DFT results

1. Mo(110) (clean surface), reaction Mo(NtBu)2(NMe2)2 → Mo(NtBu)(NMe2)2* + NtBu* (Mo(NtBu)2(NMe2)2 = bis(tert-butylimido)bis(dimethylamido)molybdenum), 1.54 nm² cell: r2SCAN+rVV10 dTS(Mo–N) of the bond cleaved in the reaction 3.67 Å, lower bound on the magnitude of the imaginary vibrational frequency at the transition state 102 cm-1, ΔE_ZPE of the transition state with respect to the isolated reactants -0.06 eV